{"formula": "Ge-doped InAlP2 (P-4m2, 1.4×10²¹ cm⁻³, 12.5% of Al sites substituted)", "case": "ordered alloy, neutral dopants in a periodic supercell, undoped r2SCAN lattice parameters, without SOC", "xc": "TASK on r2SCAN geometries", "remark": "not checked against measurements", "share of the conduction band edge on Ge [%]": 5.3, "spin splitting of the conduction band edge (minority minus majority) [eV]": 0.057}